Q: What does RPBE//rev-vdW-DF2 give for Al(CH3)Cl2 adsorbed on Al/Cu-terminated η2-CuAl(001) (axes b < c < a) (remark: the same calculation in rev-vdW-DF2 missed its lab check on binding energies)?
A: The harmonic-oscillator adsorption free energy at 10 Pa, 200 °C is 0.08 eV, the harmonic-oscillator adsorption free energy at 10 Pa, 300 °C is 0.34 eV and the harmonic-oscillator adsorption free energy at 10 Pa, 400 °C is 0.61 eV.

Task: estimate the rev-vdW-DF2 result for NiCp(NO) adsorbed on Al-terminated Ni2Al3(10-11) (remark: this method missed its lab check on binding energies; some starts fell apart, so it may be short-lived).
Answer: harmonic-oscillator adsorption free energy at 10 Pa, 200 °C -1.95 eV, harmonic-oscillator adsorption free energy at 10 Pa, 300 °C -1.68 eV and harmonic-oscillator adsorption free energy at 10 Pa, 400 °C -1.41 eV

Task: estimate the r²SCAN+rVV10//rev-vdW-DF2 result for CH₃CH₂CH₃ on the Al-terminated (100) surface of NiAl (remark: the same calculation in rev-vdW-DF2 missed its lab check on binding energies).
Answer: harmonic-oscillator adsorption free energy at 10 Pa, 200 °C 0.77 eV, harmonic-oscillator adsorption free energy at 10 Pa, 300 °C 0.98 eV and harmonic-oscillator adsorption free energy at 10 Pa, 400 °C 1.18 eV

Q: What does RPBE//rev-vdW-DF2 give for AlH₃ on the (111) surface of platinum (remark: the same calculation in rev-vdW-DF2 missed its lab check on binding energies)?
A: The harmonic-oscillator adsorption free energy at 10 Pa, 200 °C is -1.51 eV, the harmonic-oscillator adsorption free energy at 10 Pa, 300 °C is -1.27 eV and the harmonic-oscillator adsorption free energy at 10 Pa, 400 °C is -1.03 eV.

Task: estimate the optB88-vdW//rev-vdW-DF2 result for CH2F2 adsorbed on Rh(100) (remark: the same calculation in rev-vdW-DF2 missed its lab check on binding energies).
Answer: harmonic-oscillator adsorption free energy at 10 Pa, 200 °C 0.76 eV, harmonic-oscillator adsorption free energy at 10 Pa, 300 °C 0.97 eV and harmonic-oscillator adsorption free energy at 10 Pa, 400 °C 1.17 eV

Task: estimate the rev-vdW-DF2 result for RuH₂(PF₃)₄ adsorbed on the Al/Ru termination of RuAl(110) (remark: this method missed its lab check on binding energies; a pose with a barely broken bond is lower; some starts fell apart, so it may be short-lived).
Answer: harmonic-oscillator adsorption free energy at 10 Pa, 200 °C 0.20 eV, harmonic-oscillator adsorption free energy at 10 Pa, 300 °C 0.49 eV and harmonic-oscillator adsorption free energy at 10 Pa, 400 °C 0.78 eV

Q: What does r²SCAN+rVV10//rev-vdW-DF2 give for adsorbed AlCl₃ on the Al-terminated ZrAl₃(110) slab in the D0₂₃ structure (remark: the same calculation in rev-vdW-DF2 missed its lab check on binding energies)?
A: The harmonic-oscillator adsorption free energy at 10 Pa, 200 °C is -1.05 eV, the harmonic-oscillator adsorption free energy at 10 Pa, 300 °C is -0.80 eV and the harmonic-oscillator adsorption free energy at 10 Pa, 400 °C is -0.56 eV.

Q: What does optB88-vdW//rev-vdW-DF2 give for the CH₂CCHC(CH₂)OH–NiSi(010) adsorption system (nickel/silicon surface termination, Miller indices in the b < a < c setting) (remark: the same calculation in rev-vdW-DF2 missed its lab check on binding energies)?
A: The harmonic-oscillator adsorption free energy at 10 Pa, 200 °C is -1.83 eV, the harmonic-oscillator adsorption free energy at 10 Pa, 300 °C is -1.52 eV and the harmonic-oscillator adsorption free energy at 10 Pa, 400 °C is -1.20 eV.